Simulation summary

monoclinic ZrO<sub>2</sub>, Cl<sub>O</sub>-H<sub>i</sub>, charge +1, spin 1/2, on the O site with 3 Zr at a mean 2.09 Å, about C1 symmetry, nucleus: Zr with 6 O at 2.11 to 2.27 Å and 1 Cl at 2.44 Å, with the most spin by DFT-HSE06 (remark: hardly checked against measurements for such a metal; this charge is never the stable one; the orbital term is left out, and may be large; the isotropic part lacks core polarization) → axial hyperfine parameter b of ⁹¹Zr (defined by A∥ = a + 2b) 12.9 MHz